DFT results

Q: What does LDA give for Sr₂NiWO₆ in P4/mbm?
A: The net magnetization is 0.06 μB per atom.

Task: estimate the PET-OMAD-S (machine-learned potential) result for HgBa₂Ca₂Zn₃O₈ in P4/mmm (-0.8% uniaxial strain parallel to [100]).
Answer: atomic volume 15.0 Å^3/atom

Q: What does PBE give for CoNiIn in P3m1?
A: The net magnetization is 0.39 μB per atom.

Task: estimate the PBEsol result for Al₃GaP₄ in Cm (+3.6% uniaxial strain parallel to [010]).
Answer: atomic volume 20.7 Å^3/atom

Task: estimate the SevenNet-0 (machine-learned potential) result for Sr₂HfSnO₆ in P4/mmm.
Answer: atomic volume 14.1 Å^3/atom

Task: estimate the LDA result for NaLiTaNbO₆ in R3.
Answer: formation energy -2.96 eV/atom

Task: estimate the HSE06@PBE result for Pb₂SbNbO₆ in Amm2.
Answer: theoretical minimum direct energy gap 1.209 eV

Q: What does HSE06@PBE give for a nanosheet of Al₆Te₃SeS₂ (remark: doubtful)?
A: The E_vac − E_CBM is 3.49 eV.